First-principles data

[r2SCAN meta-GGA] Mg₃Rh₂Ga₉ (Immm): real dielectric function ε1(633 nm) = -1.6, ε″(633 nm) = 31
[r2SCAN meta-GGA] SrMgPdSi₂ (I4̄m2): real dielectric function ε1(633 nm) = 3.9, ε″(633 nm) = 12
[r2SCAN meta-GGA] Zr₂Ti₂Co (C2/m): real dielectric function ε1(633 nm) = -2.1, ε″(633 nm) = 25
[r2SCAN meta-GGA] Ca4Y3S8 (C2/m): real dielectric function ε1(633 nm) = 4.1, ε″(633 nm) = 0.23
[r2SCAN meta-GGA] YAcCu₂Ge₂ (P3̄m1): real dielectric function ε1(633 nm) = -1.1, ε″(633 nm) = 19
[r2SCAN meta-GGA] Sc2TiCu (P4/mmm): real dielectric function ε1(633 nm) = -3.5, ε″(633 nm) = 18
[r2SCAN meta-GGA] Fe₂BeP (Fm3̄m): real dielectric function ε1(633 nm) = 12, ε″(633 nm) = 17
[r2SCAN meta-GGA] TiPtZn₂ (F4̄3m): real dielectric function ε1(633 nm) = -1.3, ε″(633 nm) = 22
[r2SCAN meta-GGA] Ca₄Ag₃In (R3̄m): real dielectric function ε1(633 nm) = -6.0, ε″(633 nm) = 4.1
[r2SCAN meta-GGA] Mg₄Au₃Zn (P4/mmm): real dielectric function ε1(633 nm) = -32, ε″(633 nm) = 12
[r2SCAN meta-GGA] CoZn₄ (I4/mmm): real dielectric function ε1(633 nm) = -4.5, ε″(633 nm) = 23
[r2SCAN meta-GGA] Ca₃Mg₂Cu₄ (C2/m): real dielectric function ε1(633 nm) = -12, ε″(633 nm) = 7.4